Calculated properties

1. Zr2Te [Cmcm], -3% biaxial strain in the (010) plane: MACE-MPA-0 (machine-learned potential) energy relative to the unstrained cell 21.97 meV/atom, mean in-plane stress, positive in tension -5.655 GPa
2. cubic SrB₆ [Pm3̄m], -2.25% uniaxial strain along [110]: AM05 energy relative to the unstrained cell 3.606 meV/atom, uniaxial stress, positive in tension -4.960 GPa